Computed values

| Crystal | System | Functional | Remark | Shortest F–Si interatomic distance involving the solute [Å] | Shortest F–Mo interatomic distance involving the solute [Å] | Bader charge of the fluorine solute [e] | Voronoi volume of the F solute [Å^3] |
|---|---|---|---|---|---|---|---|
| interstitial F at the coincidence interface of tetragonal MoSi2(110) with two sheets of graphene | preferred site, 1 solute/0.71 nm², 4:13 surface cells, twisted by 13.9°, graphene strained by 2.1% and 1.8% in plane | r2SCAN+rVV10 | an idealized interface, with no sites tried inside the graphene | 1.70 | 2.27 | -0.91 | 14.1 |